Calculated properties

Crystal; Case; Theory; Remark; E_seg vs. substitutional solute in bulk Ru (E_seg < 0: segregation favored) [eV]
In at the [1-210](10-13) STGB in hcp Ru (tilt axis [1-210], boundary plane (10-13)); substituting on the most open Ru site, one solute atom per 0.67 nm²; r2SCAN; this method missed its lab check; -0.90